Computed values

Task: estimate the HSE06 ΔSCF on r2SCAN+rVV10 geometries result for an F atom (bonded to Hf of the surface) of reacted ClF3 (split into ClF2 (on Hf) and F (on Hf)) on amorphous HfO2 with 6.7 F per nm² (coverage 0.84 per nm²) (remark: its lab check passed, but had no case like this; one small patch, and a learned potential made the glass; the surface is metastable, as it has a lower form; other products may be lower).
Answer: core-level F 1s binding energy (from the vacuum level of the adsorbate-free surface, calibrated to one measured line) 689.64 eV

Q: What does rev-vdW-DF2 give for the band of the B-O stretch of O bonded to B and Si (mixed with the B-O stretch of O bonded to B and Hf; one mode per cell) at the reacting site after the step B-O-H* + HfCl4 → B-O-HfCl3* + HCl (earlier: BCl3 binds at O-H and loses Cl as HCl, then H2O replaces the grafted group's Cl with OH, releasing HCl (twice)) on α-cristobalite SiO2(101) slab bearing 4.9 single silanols (≡Si-OH) per square nanometer of surface (1.6 nm² supercell) (remark: such values missed their lab check in r2SCAN+rVV10; the product may have lower forms)?
A: The harmonic wavenumber is 1428 cm-1.